Task: estimate the r²SCAN result for a Ga atom (bonded to 4 O at 1.80 to 1.87 Å) in melt-quenched amorphous InGaZnO4 (quench rate 270 K/ps) (quenched structure 4, no defects) (remark: such values missed their lab check; a learned potential made the glass).
Answer: C_Q (e²qQ/h) of ⁷¹Ga -11.7 MHz and quadrupole asymmetry parameter η 0.49

Task: estimate the LDA result for t-Hf0.5Zr0.5O2:Zn (P42/nmc) with 3.12% Zn on the cation sublattice and 1.56% charge-compensating V_O on the O sublattice (0 GPa, Zr16Hf15ZnO63 quasirandom supercell, single configuration) (remark: the same calculation in r2SCAN+rVV10 missed its lab check; functionals disagree widely).
Answer: tr(ε^S)/3 (static, relative) 44.5, smallest principal component of the clamped static dielectric tensor 20.3, intermediate principal value of the clamped static dielectric tensor 53.2 and maximum principal static dielectric constant, strain-clamped 59.9